Within RPBE//r2SCAN+rVV10, the reaction H2O(g) → O(surface) + H2(g) on initially clean NiSi(010) (Pnma setting, b the shortest axis) after adsorption of 10.6 O/nm² (1.13 nm² supercell) (remark: not checked against measurements; a rebuilt layer, which a real surface needn't reach; the starting surface has a lower form) is found to have an average reaction energy from zero to this coverage of -1.10 eV. The reaction H(g) → H(surface) on H-covered NbN(100) at a coverage of 7.7 H atoms/nm², starting from the clean surface (0.78 nm² supercell) was studied in rev-vdW-DF2//r2SCAN+rVV10 (remark: not checked against measurements; a rebuilt layer, which a real surface needn't reach), where its average reaction energy from zero to this coverage equals -2.47 eV. The reaction HCl(g) → Cl(surface) + 1/2 H2(g) on silicon (111) surface, initially bare with a (2×2) adatom and rest-atom structure, with 5.2 × 10¹⁴ Cl atoms/cm² adsorbed (1.53 nm² supercell) was studied in r2SCAN+rVV10 (remark: this method missed its lab check on metals; a rebuilt layer, which a real surface needn't reach), where its average reaction energy from zero to this coverage equals -1.79 eV. The reaction HF(g) → HF(surface, split or whole) on GaN(10-10) passivated by one OH on each outermost Ga and one H on each outermost N, with 4.1 HF per nm² adsorbed (0.99 nm² supercell) was studied in RPBE//r2SCAN+rVV10 (remark: not checked against measurements; a rebuilt layer, which a real surface needn't reach), where its average reaction energy from zero to this coverage equals -0.82 eV and its average reaction energy from 2.0 per nm² to this coverage equals -0.98 eV.